Simulation summary

Q: What does r2SCAN+rVV10 with HSE06 band edges give for the SnO2(101)/monoclinic Ga2O3(100) heterojunction?
A: The valence-band offset (SnO2 minus Ga2O3) is 0.222 eV and the conduction-band offset (SnO2 minus Ga2O3) is -1.09 eV.